{"compound": "V2MoSe6", "space_group": "No. 12", "method": "rVV10", "lowest optical phonon at the zone centre (negative if imaginary) [cm⁻¹]": 67.12}
{"compound": "SnSi8C", "space_group": "No. 160", "method": "GGA-PBEsol", "lowest optical phonon at the zone centre (negative if imaginary) [cm⁻¹]": 52.31}